DFT results

## Rh2Si (Pnma), (001)-oriented surface, 11.1 Å film
HSE06 results
density of states N(E) averaged over approximately EF ± 0.2 eV: 0.430 states/eV per atom

## ScNi2Si (P63/mmc), neutral Ni-on-Si antisite, 32-atom cell
BEEF-vdW results
density of states N(E) averaged over approximately EF ± 0.4 eV: 0.603 states/eV per atom

## Rh2Al5 (P63/mmc), Mg substitutional on Al (MgAl) (next to 8 Al and 4 Rh), 1 in 20
rev-vdW-DF2 results
density of states N(E) averaged over approximately EF ± 0.4 eV: 0.256 states/eV per atom

## Hf2Nb4CN5 (P3m1), neutral Hf monovacancy (VHf) (next to 3 C and 3 N), 48-atom cell
r2SCAN+SOC results
density of states N(E) averaged over approximately EF ± 0.4 eV: 0.289 states/eV per atom

## La3AuGa2 (P4/mmm)
r2SCAN results
heat of formation: -0.7 eV per atom

## NbWV2S8 (P3m1), neutral Li interstitial (Li(i)), 36-atom cell
HSE06+D3(BJ) results
density of states N(E) averaged over approximately EF ± 0.4 eV: 0.149 states/eV per atom
near-EF spin polarization: 2.37 %
cell spin magnetic moment: 9.659 Bohr magnetons
highest spin magnetic moment among all atomic sites: 1.252 Bohr magnetons

## NaHgPS4 (I-4), (100)-oriented surface, 15.9 Å film
LDA results
remark: doubtful: the cells may differ in a second way, such as a distortion that only some of them made, so their differences needn't come from the stated change
electron affinity χ: 3.3 eV

## NbAsO5 (P4/n), (100)-oriented surface, 13.2 Å film
HSE12+SOC results
computed smallest valence-to-conduction band gap at the same k-point: 4.777 eV

## hexagonal Y2O3 (P-3m1), Na substitutional on Y (NaY), 1 in 18
MS0 results
remark: doubtful: it includes the strain energy of another functional's geometry
energy of substitution: 8.8 eV

## YLuSi2 (Pm)
PET-MAD-S 1.6 (machine-learned potential) results
Debye temperature from elastic constants: 366.4 K

## ordered Sr0.5Ca0.5Ga2 (F-43m), neutral Sr monovacancy (VSr), 48-atom cell
mBEEF results
remark: doubtful
density of states N(E) averaged over approximately EF ± 0.4 eV: 0.533 states/eV per atom

## ZrNbMn4 (F-43m), neutral antisite Nb on the Mn sublattice (NbMn), 24-atom cell, from the pure elements
r2SCAN+rVV10 results
formation energy: 0.4 eV

## CdAs2 (Pna21), (100)-oriented surface, 10.3 Å film
HSE06 results
remark: doubtful: it includes the strain energy of another functional's geometry
surface energy γ: 0.3 J/m^2

## ordered Mg0.5Zn0.5S (Pnma), (001)-oriented surface, 20.6 Å film
HSE06 results
mean distance to the closest neighbouring atom: 2.351 angstrom
slab thickness d between the centres of the outermost atoms: 18.95 angstrom
minimum interatomic distance: 2.301 angstrom

## Ca5As4P4 (C2/m), (010)-oriented surface, 18.1 Å film
r2SCAN-L results
ionization potential (IP): 3.7 eV

## Mg2Cd3S4Te (I-4m2), Cu substituting for Mg, 25% Cu
PBEsol results
remark: doubtful: the moment doesn't fit the electron count, so bands are partly filled on this k-mesh
cell spin magnetic moment: 0.833 Bohr magnetons
highest spin magnetic moment among all atomic sites: 0.212 Bohr magnetons